Computed values

C7H8BNO2 [P212121], (001)-oriented surface, H termination above CH, H, H, CO, H, BO, C, HN and CH, from the bulk band edges / HSE06 / ionization potential (IP) 6.80 eV
GaAl4P5 [Imm2], (010) surface, ending in AlP over AlP, AlP and AlP, from the bulk band edges / r2SCAN / ionization potential (IP) 5.82 eV
Br1 I3 Pb3 S1 [P21/m], (001)-oriented surface, I termination above Pb, from the bulk band edges / r2SCAN+rVV10 / ionization potential (IP) 5.77 eV
O5 Sr1 Te1 Zn1 [C2/c], (110)-oriented surface, SrO termination above Zn, from the bulk band edges / r2SCAN / ionization potential (IP) 5.91 eV
LaNiB3O7 [Cmme], (001) surface, ending in half a plane of B over 2 B and 5 O, from the bulk band edges / HSE06 / ionization potential (IP) 7.98 eV
CaGa4O7 [C2/c], (100) surface, ending in half a plane of CaO over 2 O, from the bulk band edges / r2SCAN / ionization potential (IP) 6.38 eV
Gd1 O24 Y15 [C2], (21-1)-oriented surface, 3 O termination above 3 O, 3 O, 3 O and GdY5, from the bulk band edges / r2SCAN / ionization potential (IP) 6.06 eV
Be1 Cd3 Te4 [P-43m], (100)-oriented surface, half a plane of Cd termination above 2 Te, from the bulk band edges / r2SCAN+rVV10 / ionization potential (IP) 5.22 eV
Ba1 N2 V1 [Cmce], (021)-oriented surface, VN2 termination above BaV, from the bulk band edges / r2SCAN / ionization potential (IP) 2.95 eV
Mn1 O3 Zn1 [R-3], (0001)-oriented surface, Zn termination above 3 O, from the bulk band edges / r2SCAN+U / ionization potential (IP) 6.41 eV
Ca2 Cr1 N3 [P-1], (010)-oriented surface, Ca termination above N, from the bulk band edges / HSE06 (remark: The ionisation energy lies outside the usual range, so it may be wrong) / ionization potential (IP) 2.19 eV
Ba8AgBi5 [I-4], (001) surface, ending in half a plane of Ag over 2 Ba, from the bulk band edges / r2SCAN+rVV10 / ionization potential (IP) 3.18 eV
cesium nonachlorodithallate(III) [R-3c], (11-20)-oriented surface, 2 Cl termination above 2 Cs, from the bulk band edges / r2SCAN+rVV10 / ionization potential (IP) 6.72 eV
As4 Ge1 S8 [F-43m], (100)-oriented surface, As2S4 termination above Ge, from the bulk band edges / HSE06 / ionization potential (IP) 5.79 eV
Al1 In1 P2 [P-4m2], (100)-oriented surface, InP termination above AlP, from the bulk band edges / r2SCAN / ionization potential (IP) 5.50 eV
BaZnO2 [Cmcm], (130) surface, ending in Zn over Ba, from the bulk band edges / HSE06 / ionization potential (IP) 4.39 eV